Calculated properties

Li6Cl5Br in P2/m, V_Li^{0} center (site 4 of 4), 24-atom cell, from the pure elements; DFT (LDA); defect formation enthalpy ΔHf 4.64 eV
ordered Sn0.5Ge0.25Si0.25O2 in Cmm2, Li_i^{0} center, 24-atom cell, from the pure elements; DFT-r2SCAN; defect formation enthalpy ΔHf 0.18 eV
ordered W0.5Mo0.5Se2 in P-6m2, Se_Mo^{0} center, under -1.2% of biaxial strain in the (0001) plane, 24-atom cell, from the pure elements; PBE+D3(BJ); defect formation enthalpy ΔHf 5.34 eV
InGa3N4 in P63mc, neutral N vacancy (site 2 of 2), 32-atom cell, from the pure elements; MACE-MPA-0 (machine-learned potential); defect formation enthalpy ΔHf 2.73 eV
GeSi5 in Cmc21, Si_Ge^{0} center, 36-atom cell, Ge-rich; DFT-PBEsol (remark: doubtful: it includes the strain energy of another functional's geometry); defect formation enthalpy ΔHf -0.19 eV
ScSb3Se4Te2 in Cm, neutral H interstitial, 30-atom cell, from the pure elements; PBE+D3(BJ); defect formation enthalpy ΔHf 1.06 eV
Al4HfZrC5 in R3m, V_C^{0} center (site 1 of 5), 33-atom cell, from the pure elements; DFT-r2SCAN; defect formation enthalpy ΔHf 1.38 eV
TiNiCd in P-62m, neutral Ni vacancy (next to 3 Cd, 2 Ni and 6 Ti), 27-atom cell, from the pure elements; DFT-r2SCAN (remark: doubtful: it includes the strain energy of another functional's geometry); defect formation enthalpy ΔHf 1.84 eV